DFT results

reaction Ru(cymene)(tmm)* → Ru(CH2C(CH)CH2)(cymene)* + H* on Ru(0001) precovered with 10.1 H per nm², 1.59 nm² cell, cymene: p-cymene, tmm: trimethylenemethane | harmonic transition-state theory on rev-vdW-DF2 (remark: this method missed its lab check on clean surfaces' barriers; the search may have missed a lower arrangement of the layer; any barrier to entering the layer is left out; may be too fast, as any rise to the separated fragments isn't counted) | log10 of the reaction probability per collision from the gas (300 °C, if the layer doesn't block it) 0.0